First-principles data

We ran r²SCAN+U shifted to the HSE06 gap on Sr3V5O12 (space group I41/acd) and found that its long-wavelength index of refraction is 2.37, its optical dielectric constant is 5.61, its real refractive index (589 nm) is 3.89, its direct absorption onset at α = 1 μm⁻¹ is 2.05 eV, its theoretical offset of the absorption onset above the band gap is 0.01 eV and its direct absorption onset at α = 10 μm⁻¹ is 2.10 eV.